{"compound": "amorphous InGaZnO4 (cooled at 270 K/ps)", "system": "O atom (bonded to 1 In and 2 Ga at 1.83 to 2.38 Å), defect-free, quenched sample 6", "method": "r2SCAN with semicore states", "remark": "such values missed their lab check; a learned potential made the glass", "¹⁷O quadrupolar coupling constant C_Q [MHz]": 5.79}